DFT-r2SCAN predicts that an Ir atom inserted into amorphous SrTiO3 (charge +3, Fermi level at mid-gap, mean over cells' lowest sites) (remark: not checked against measurements; a learned potential made the glass) has a formation energy in the Ir-rich limit (bulk Ir reference) of 2.66 eV and a dissolution energy with respect to a free Ir atom of -4.45 eV.
DFT-r2SCAN gives C on O's site next to S on O's site in monoclinic HfO2 (space group P21/c) (charge +2, on the O site with 3 Hf at 2.04 to 2.14 Å) a Bader atomic charge at a single O site (distance to defect centre: 4.2 Å) of -1.28 e and a Bader atomic charge at a single O site (distance to defect centre: 5.0 Å) of -1.32 e.
LC-ωPBE-D3(BJ)/SMD//B3LYP-D4 with no outer waters gives the aqueous conversion of [Ag(NO3)2(H2O)2]⁻ (roughly seesaw, singlet, ligand bound by 2 O) to [Ag(NO3)2(H2O)]⁻ (seesaw, singlet, ligand bound by 3 O) (balanced by liquid water; ligand, in any protonation state: nitrate) (remark: not checked against measurements) a standard free energy change ΔG° at 25 °C of -13.7 kJ/mol.
RPBE//rev-vdW-DF2 gives TiI4 on aluminum-terminated γ-TiAl(110) with a pre-existing iodine coverage of 6.6 atoms per nm² (1.37 nm² cell) (remark: the same calculation in rev-vdW-DF2 missed its lab check on clean surfaces; the surface itself rearranges; may include a further rebuilding of the surface) an adsorption energy ΔE_ads (exothermic negative) of 0.26 eV.
r²SCAN+rVV10 gives perovskite SrZrO3 with 1 La for Sr and 1 Na for Sr in 8 formula units (lowest arrangement found, stress-free, space group Pm) (remark: not checked against measurements) a calculated VBM–CBM gap of 4.37 eV.
DFT-PBEsol gives the band of the O-H stretch of hydrogen-bonded OH bonded to three Mg (the higher in wavenumber of 2 such; one mode per cell) at the reacting site after the step O-H* + Hf(NMe2)4 → O-Hf(NMe2)3* + HNMe2 on MgO(111) covered with bridging OH at 13.1 per square nanometre (0.9 nm² cell) (remark: not checked against measurements; the product may have lower forms) an IR intensity per cell with the field normal to the surface of 110 km/mol.
PBEsol + harmonic transition-state theory on rescaled r²SCAN geometries and vibrations gives Cl_{i} diffusion in hexagonal tantalum diboride (TaB2) (space group P6/mmm, #191) (in the slowest direction, nearly isotropic) (remark: not checked against measurements; the real crystal is probably full of vacancies, unlike this ideal one; the small cell strains the interstitial, raising its energy; the small cell strains the saddle, raising its energy; most of the impurity would be trapped at vacancies, so a measured diffusivity would be lower) a common logarithm of the diffusion constant in m² s⁻¹ at 100 °C of -21.7, a common logarithm of the diffusion constant in m² s⁻¹ at 400 °C of -14.7, a common logarithm of the diffusion constant in m² s⁻¹ at 800 °C of -11.5, a diffusion E_a (local Arrhenius slope, 400 °C) of 1.16 eV and a log10 of the diffusion pre-exponential factor D_0 (m²/s) at 400 °C of -6.1.
PBEsol ΔSCF on r²SCAN+rVV10 geometries gives a C atom (in C4H12NSi; bonded to 3 H and C; one of 2 alike) of reacted SiH2(NEt2)2 (split into C4H12NSi (on Si) and C4H10N (on Si)) on bare Si(100) slab with p(2×2) dimer buckling (coverage 0.42 per nm²) (remark: not checked against measurements; other products may be lower) a C 1s CLS referenced to C bonded to 3 H and C in the free SiH2(NEt2)2 molecule of -0.11 eV.
DD-PBE0 on HSE06 geometries gives F on O's site next to Si on Zr's site in monoclinic ZrO2 (space group P21/c) (charge 0, spin 1/2, on the O site with 4 Zr at a mean 2.21 Å, about C1 symmetry, nucleus: Zr with 7 O at 2.05 to 2.28 Å, 3.43 Å from the atom with the most spin) (remark: this charge is never the stable one) a ⁹¹Zr quadrupole coupling constant C_Q of -18.4 MHz and a Voronoi atomic spin population ρ of 0.011 electrons.
DFT-HSE06 predicts that Au on Si's site in 4H-SiC (space group P63mc) (4H polytype, charge 0, spin 3/2, on the hexagonal site of Si, about C3v symmetry, nucleus: Si with 4 C at 1.86 to 1.88 Å, 3.11 Å from the atom with the most spin, mean of 3 alike) has a Voronoi atomic spin population ρ of 0.017 electrons, a net s-electron spin within the atom's projector augmented-wave sphere of -0.001 electrons, a p-projected spin magnetization within the atom's PAW sphere of -0.003 electrons and a d-orbital spin population in the atom's PAW sphere of 0.010 electrons.
rev-vdW-DF2 gives an ordered monolayer of the alcohol C8H18O (R-OH → RO* + H*, R = octyl, H* on a surface anion) on clean β-Ga2O3(010) slab (4.37 molecules per nm², 3 per cell) (remark: this kind of calculation missed its lab check) a ML thickness (top atom of uncoated substrate to top atom of film, leaving out H) of 9.1 Å.
r²SCAN+rVV10 predicts that 2H-MoSe2 (P63/mmc) with O on 1% of the Se sites (3.2×10²⁰ cm⁻³) (bulk layered crystal, periodic array of neutral dopants, at the undoped r2SCAN+rVV10 lattice, site symmetry 3m) (remark: not checked against measurements) has an avg. NN bond length at the O atom of 2.066 Å, a deviation of the oxygen position from the ideal site of 0.69 Å and a mean bond distance between the atom to be replaced and its first neighbours in the perfect host crystal of 2.530 Å.
optB88-vdW on rev-vdW-DF2 geometries predicts that an ordered monolayer of the silanetriol C7H10O3Si (O-H* + R-Si(OH)3 → O-Si(OH)2R* + H2O, R = benzyl) on β-Si3N4(0001) with 6.0 OH and 6.0 NH per nm² (2 molecules per nm², 1 per cell) (remark: this kind of calculation missed its lab check; such changes were mostly too negative; the silanes aren't cross-linked) has a coating-induced work function change Δφ from the vacuum level shift under flat-band conditions of -0.80 eV.
optB88-vdW//rev-vdW-DF2 predicts that Ti(CH3)Cl3* + SiCl3* → Ti(CH3)Cl2* + SiCl4* on Si-terminated C49-phase TiSi2(021), indexed in the a < c < b setting (remark: the same calculation in rev-vdW-DF2 missed its lab check; an adsorbed state has a lower form, perhaps behind a barrier; the path may rise further; only an estimate, as no saddle converged; further bonds break past the saddle) has a reaction barrier referenced to the separately adsorbed reactants of 0.20 eV.
r²SCAN+rVV10 gives a free-standing (11-20) film of 8 cation layers cut from hexagonal (P-3m1) La2O3 (indexed on a 3.9 × 3.9 × 6.1 Å cell, with 2 H2O taken up on each face per 41 Å² cell) (remark: not checked against measurements) an interlayer relaxation between cation layers 1 and 2 relative to the bulk (numbered from the surface, averaged over both faces) of 6.2 %, an interlayer relaxation between cation layers 2 and 3 relative to the bulk (numbered from the surface, averaged over both faces) of -0.9 %, an interlayer relaxation between cation layers 3 and 4 relative to the bulk (numbered from the surface, averaged over both faces) of 1.2 % and an interlayer relaxation between cation layers 4 and 5 relative to the bulk (numbered from the surface, averaged over both faces) of -1.0 %.
r²SCAN ΔSCF on r²SCAN+rVV10 geometries gives a C atom (in C9H17N2O3Zr; bonded to H, 2 C and Zr; C-C 1.38 to 1.42 Å, C-Zr 2.53 Å) of the adsorbed product of the step O-Zr(C5H5)(NMe2)2* + O3 → O-Zr(NMe2)2(C5H5O3)* (earlier: ZrCp(NMe2)3 binds at O-H and loses NMe2 as HNMe2) on α-cristobalite SiO2(101) with 4.9 single silanols per nm² (coverage 0.61 per nm²) (remark: not checked against measurements; the product may have lower forms) an initial-state part of the C 1s shift (relative to C bonded to H, 2 C and Zr in gaseous ZrCp(NMe2)3) of 1.68 eV.
PBEsol on r²SCAN geometries predicts that magnesium in place of an hafnium atom in amorphous Hf41Si11N48 (mean over sites) (remark: not checked against measurements; a learned potential made the glass; sites were chosen for an easy hop of the host's atom) has a dopant–vacancy pair binding energy, adjacent Hf vacancy, positive if attractive of -0.33 eV, a ΔE‡ for the hop into a neighboring Hf vacancy of 0.50 eV and a vacancy-mechanism activation energy referenced to Hf self-diffusion, ΔE_m − E_b with E_b positive for attraction of -1.14 eV.
rev-vdW-DF2 gives a bilayer of GaSe-type Ga2SSe (S-Ga-Ga-Se from the bottom) on ZrS2 in AbC AccA stacking (sites lettered from the bottom, anions in capitals, strained to a common lattice) (remark: not checked against measurements) a calculated VBM–CBM gap of 0.79 eV.
r²SCAN+rVV10 gives Ba/Nb co-substituted Pca2₁ Hf0.5Zr0.5O2 (Ba on 6.25% of cation sites, Nb on 12.5% of cation sites) (stress-free, one quasi-random Hf13Zr13Nb4Ba2O64 cell, uniform polarization reversal with the polar and spacer layers swapping roles) (remark: this method missed its lab check; another path to the same state is lower; real films switch at far lower fields) an intrinsic coercive field from the maximum slope of the switching path, forward of 11.3 MV/cm and an intrinsic E_c from the steepest slope of the path (backward) of 11.4 MV/cm.
r²SCAN+rVV10 predicts that a MoS2 multilayer of 6 layers stacked AbA CaC AbA BcB CaC AbA (sites lettered from the bottom, anions in capitals) (remark: not checked against measurements) has a layer-resolved VBM weight (layer 6, numbered bottom to top) of 15 %, an E_CBM(K) − E_vac (top side) of -4.611 eV, a fraction of the CBM state localized on layer 1 from the bottom of 0.00 %, a fraction of the CBM state localized on layer 2 from the bottom of 100 %, a fraction of the CBM state localized on layer 3 from the bottom of 0.00 % and a fraction of the CBM state localized on layer 4 from the bottom of 0.00 %.
harmonic transition-state theory on rev-vdW-DF2 predicts that the surface reaction HCOOH(ads) → COOH(ads) + H(ads) on Rh(111) precovered with 1.9 ethylcyclopentadienyl groups per nm² (1.57 nm² cell) (remark: this method missed its lab check on clean surfaces' barriers; any barrier to entering the layer is left out) has a log10 of the unblocked reaction probability per gas-surface encounter at 300 °C (no blocking by the layer) of -2.1.
PBEsol with a finer k-mesh on r²SCAN+rVV10 geometries gives a shorted capacitor of tetragonal (P4mm) KNbO3 (001) between Rh-ended RhAl(001) electrodes (16 cation planes thick, ending in NbO2 below and KO above, CsCl-type RhAl strained to fit the film, abrupt single-domain model, polarized toward the top interface, reached by spontaneous reversal from the opposite polarity) (remark: the same calculation in HSE06 missed its lab check; the electrode is strained by up to 5.6%; sensitive to the k-mesh; carriers spilled into the film in r2SCAN+rVV10, so barriers and fields reflect a pinned band edge, not the interface) an electron SBH at the interface on the tail side of the polarization vector of -0.05 eV, an n-type SBH (polarization into the interface) of -0.08 eV, a hole injection barrier at the electrode from which the polarization points away of 1.60 eV and a hole barrier height for polarization directed toward the interface of 1.63 eV.
optB88-vdW//rev-vdW-DF2 gives cyclo[C(CHO)CHCHCHCH]_ads → cyclo[C(CO)CHCHCHCH]_ads + H_ads at the iridium (100) surface (remark: not checked against measurements) a surface reaction energy ΔE, each adsorbate in its own cell of -0.16 eV.
PBE0-D3(BJ)//ωB97X-D3(BJ) (ωB97X-V for some structures) gives the gas-phase oxidative addition Ru(cymene) + HBr → RuH(cymene)Br (cymene: p-cymene) (remark: the same calculation in ωB97M-V missed its lab check on activation energies; spin-contaminated) a ΔH‡ (298 K, singlet path, vs. separated reactants) of -25.3 kJ/mol.
rev-vdW-DF2 on r²SCAN+rVV10 geometries gives the reaction Si-H + CH3OH → Si-OCH3 + H2 of one molecule with one Si-H bond in amorphous hydrogenated silicon carbide (a-SiC:H) containing 42 at.% hydrogen (Si40C44H60 model) (at one 1.48 Å bond picked as typical, with the attacked Si bonded to 1 H, 1 C and 2 Si, and the leaving H to 1 Si) (remark: barely checked against measurements; the glass is a bond-switching model; probably about 0.2 eV too low, to judge by coupled cluster on molecules) a transition-state energy relative to the gas-phase molecule and pristine glass of 2.54 eV and a ΔE‡ relative to the molecule's lowest minimum beside the bond of 2.35 eV.
CCSD(T)//ωB97X-D3(BJ) predicts that the gas-phase oxidative addition CuCp + HCl → CuHCpCl (remark: the same calculation in ωB97M-V missed its lab check on activation energies; a large T1 diagnostic; its basis overbinds saddles with such heavy atoms, so the barrier is probably too low) has a TS enthalpy relative to isolated reactants (triplet surface, T = 298 K) of 167.6 kJ/mol.
rev-vdW-DF2 predicts that atomic C adsorbed on Al/Co-terminated CoAl(110) precovered with 14.3 Al per nm² (0.91 nm² cell) (remark: the surface itself rearranges) has a sum of net atomic Bader charges over the adsorbate of -2.84 e, a work function change upon adsorption, ΔΦ of 0.03 eV and a maximum harmonic vibrational wavenumber of the adsorbate of 812 1/cm.
DFT-r2SCAN gives an O atom (bonded to 2 In and 2 Zn; 3.50 Å from the defect) at an O vacancy with one H 3.4 Å away (charge -1; as H on metal; the missing O was bonded to 2 In, 1 Ga and 1 Zn; the metals nearest to the vacant site are In at 1.5 Å, In at 1.8 Å, In at 2.6 Å, In at 2.8 Å and Ga at 3.4 Å) in amorphous In-Ga-Zn oxide (In:Ga:Zn = 2:3:1) (remark: not checked against measurements; a learned potential made the glass; metals trap two of the electrons, and in HSE06 such forms are almost never as stable as charge +1; without the cell's charged background, about 0.2 eV higher per unit of positive charge; with the core hole its sign may differ) a ΔE_B(O 1s, initial state) with respect to the pristine-film O average of 0.30 eV and an initial-state chemical shift of the O 1s XPS binding energy from the same atom's defect-free value of -0.03 eV.
DFT-HSE06 gives P vacancy (V_P) near the heterojunction of pseudomorphic In0.5Ga0.5P with GaAs(001) (6.3 Å into the In0.5Ga0.5P from interface 1, at a site bonded to 2 Ga + 2 In) (remark: one site in one model; one charge is only metastable; includes a wider rearrangement of the stack; this method missed its lab check) a (-2/-3) charge transition level above the VBM of In0.5Ga0.5P of 1.69 eV and an E_c − E(-2/-3), In0.5Ga0.5P of 0.07 eV.
ωB97X-D3(BJ) predicts that the gas-phase oxidative addition Rh(MeCp) + Cl2 → Rh(MeCp)Cl2 has a Hirshfeld partial charge on the Rh atom of the first reactant of 0.23 e, a d(Cl–Cl) of the reacting bond in the second reactant of 1.98 Å, an order of the reacting chlorine-chlorine bond in the second reactant from Mayer analysis of 1.10 and a Hirshfeld stockholder charge on the Cl atom where the second reactant reacts of 0 e.
DFT-HSE06 predicts that Bi_{Mg} in cubic Zn7MgSe8 (space group F-43m, #216) (an ordered alloy) (remark: this charge state isn't settled) has a d_NN(Bi–Se) at q = +2 of 2.71 Å and a Bi off-site displacement, q = +2 of 0.03 Å.
r²SCAN on HSE06 geometries gives Y_{Hf} in HZO (HfZrO4) (space group Pc, #7) (polar orthorhombic phase, Hf and Zr in alternate (001) planes, charge 0, spin 1/2, about C1 symmetry, nucleus: Zr with 7 O at 2.03 to 2.29 Å, 2.29 Å from the atom with the most spin) (remark: a lower, rearranged state exists; the defect's images may have set the spin's place; the isotropic part lacks core polarization; in a test radical the isotropic part was over 25% off the all-electron value) an anisotropic component (A∥ − A_iso)/2 of the ⁹¹Zr hyperfine tensor of -0.64 MHz.